Task: estimate the BEEF-vdW result for rhombohedral Ti2CAs [#166].
Answer: calculated band gap 0.0 eV

Q: What does WC give for a slab cut parallel to the (110) plane of SrLa2 (about 8 Å thick, with barium in place of the outermost strontium)?
A: The calculated band gap is 0.0 eV.

Task: estimate the DFT (LDA) result for an isolated sheet of rhombohedral SnAsTe3 [#160] (2 layers thick).
Answer: calculated band gap 0.0 eV

Task: estimate the DFT-HSE06 result for RuNi4 [I4/m].
Answer: calculated band gap 0.0 eV

Task: estimate the HISS result for a cubic ThIrBi(110) slab [#216] (12.0 Å slab).
Answer: calculated band gap 0.2 eV

Task: estimate the HSEsol result for monoclinic ordered In0.6Al0.4P0.6Sb0.4 [#8].
Answer: calculated band gap 1.1 eV

Task: estimate the optB88-vdW result for an orthorhombic SrHN(001) slab [#63] (16.3 Å slab).
Answer: calculated band gap 1.3 eV

Task: estimate the HISS result for rhombohedral NpRh3 [#166].
Answer: calculated band gap 0.0 eV
Measurements on NpRh3 (Pm-3m) find a band gap of 0 eV (a metal, no gap).